DFT results

| formula | symmetry | case | functional | result |
|---|---|---|---|---|
| Ba2Pb4HfO8 | I4/mmm | at 3 GPa | HSE | calculated direct band gap 1.761 eV |
| V2WSi6 | C222 | - | PBEsol+DMFT | calculated band gap 0.0 eV |